Q: What does RPBE give for Nb segregant at the Ta-terminated Rh(111)/WC-type TaN(0001) coincidence interface (A = 1.00 nm² per solute, coincidence lattice of 16:13 surface meshes, azimuthal rotation 13.9°, TaN strained by 1.5% and 1.5%) (remark: not checked against measurements; an idealized interface, with no sites tried inside the TaN)?
A: The impurity segregation energy from substitutional solution in bulk rhodium, energetically most favourable site (negative if bound) is 0.14 eV.

Q: What does DFT-r2SCAN give for Re at the Σ5 (001) twist grain boundary in fcc Rh (Γ = 1/0.72 atoms/nm²) (remark: this method missed its lab check)?
A: The impurity segregation energy from substitutional solution in bulk rhodium, energetically most favourable site (negative if bound) is -0.15 eV.